Computed values

Compound	Case	Theory	Remark	Quadrupole coupling C_Q of ¹⁷O [MHz]	Field-gradient asymmetry η
amorphous InGaZnO4 of low density (5.53 g/cm³)	O atom (bonded to 4 Zn; to 5 Zn without the defect; 2.78 Å from the defect) at interstitial H (charge -1; as a hydroxyl; nearest metals Ga at 2.4 Å, Zn at 2.5 Å, Ga at 2.7 Å, In at 2.9 Å and Zn at 3.0 Å)	DFT (r2SCAN)	such values missed their lab check; a learned potential made the glass; metals trap two of the electrons, and in HSE06 such forms are almost never as stable as charge +1; includes a lasting rearrangement of the glass	-2.78	0.38